Simulation summary

At the rev-vdW-DF2 level, the band of the rock of CH3 bonded to Si (mixed with the antisymmetric Si-C stretch of CH3 bonded to Si; the 3rd highest in wavenumber of 3 such; 2 modes per cell) at the reacting site after the step O-H* + SiMe3(NMe2) → O-SiMe3* + HNMe2 on hydroxylated m-ZrO2(-111) surface at a bridging OH coverage of 4.5 nm⁻² (1.3 nm² cell) (remark: not checked against measurements; the product may have lower forms) shows an IR intensity per cell with the field normal to the surface of 0.1 km/mol. At the r2SCAN with HSE06 band edges level, a Li interstitial (Li_{i}) in cubic yttrium oxide (in the growth that favours it most, with chemical potentials relative to the elements of 0 eV for Li) (remark: a lower state may be missing; not checked against measurements) shows an energy of formation for net charge +1 with the electron chemical potential at the VBM of -3.75 eV and an E_form (EF at midgap) of -0.92 eV.